First-principles data

Crystal; Space group; System; Method; Calculated Eg (direct) [eV]
Al₂BP₂As; P3m1, trigonal; (112̄0)-oriented surface, 5.5-Å-thick slab; HSE06; 0.450
Zn₂OS; I4̄2d, tetragonal; (110)-oriented surface, 3.5-Å-thick slab; r2SCAN+rVV10; 3.046
Sb₂STe₂; P2/m, monoclinic; two-dimensional structure, thickness 1 layer; HSE06+D3; 1.087
PbF₃; -; slab model of the (001) surface, approximately 9 Å thick; PBEsol; 2.826
InRhO₃ perovskite; -; (100)-oriented surface, 8.1-Å-thick slab; HSE06; 1.859
MgCdS₂; Pna2₁, orthorhombic; (010)-oriented surface, 12.2-Å-thick slab; HSE12; 3.861
Y2S2Se; Immm; (100) surface, 12.0 Å film; HSEsol; 2.309
WSTe; Imm2, orthorhombic; two-dimensional structure, thickness 1 layer; GW (G0W0@r2SCAN); 2.087